Calculated properties

Task: estimate the rev-vdW-DF2 result for H$_2$ adsorbed on O-precovered (14.8 nm⁻²) Si-terminated Mo$_3$Si(110) (slab cell with a surface area of 1.35 nm²) (remark: the surface itself rearranges; the layer rearranges into a lower form than its reference).
Answer: H-H bond length within the adsorbate 0.75 Å